First-principles data

Formula; Space group; Method; CBM effective mass [m_e]
Cs₄CdZnPb₂; C2/m, no. 12; GGA-PBEsol; 0.18